Compound & Space group & System & Method & Remark & Fermi contact term for ⁶⁹Ga [MHz] & ⁶⁹Ga anisotropic hyperfine parameter b (A∥ = a + 2b) [MHz] \\
\hline
GaAs & - & S-for-As substitution neighboring an interstitial H atom, charge +1, spin 1/2, about C3v symmetry, nucleus: Ga with 4 As at 2.44 to 2.45 Å, 6.78 Å from the atom with the most spin, mean of 3 alike & r²SCAN on HSE06 geometries & this charge is never the stable one; the isotropic part lacks core polarization; in a test radical the isotropic part was over 25% off the all-electron value & 45.1 & 4.24 \\
GaN & - & As-for-N substitution neighboring a Fe-for-Ga substitution, charge 0, spin 5/2, about C3v symmetry, nucleus: Ga with 4 N at 1.94 to 1.97 Å, 4.71 Å from the atom with the most spin & HSE & the isotropic part lacks core polarization & 3.58 & 0.56 \\
monoclinic Ga$_2$O$_3$ & - & Zn-for-Ga substitution neighboring an interstitial Li atom, charge +1, spin 1/2, on the Ga site with 4 O at a mean 1.84 Å, about C1 symmetry, nucleus: Ga with 4 O at 1.82 to 1.89 Å, 3.24 Å from the atom with the most spin & HSE & the isotropic part lacks core polarization & -35.3 & -0.51 \\
MgO & - & Ga-for-Mg substitution neighboring a Mg monovacancy, charge +2, spin 3/2, about C2v symmetry, nucleus: Ga with 6 O at 1.97 to 2.10 Å, part of the defect, 3.58 Å from the atom with the most spin & DD-PBE0 on HSE06 geometries & the isotropic part lacks core polarization & -1.10 & 0.18 \\
InGaZnO4 & P2/m & Al on Zn's site next to Li on Zn's site, Ga and Zn ordered in rows, charge +1, spin 1/2, about C1 symmetry, nucleus: Ga with 5 O at 1.87 to 2.12 Å, 1.92 Å from the atom with the most spin & r²SCAN on HSE06 geometries & the isotropic part lacks core polarization; in a test radical the isotropic part was over 25% off the all-electron value & -79.5 & -1.52 \\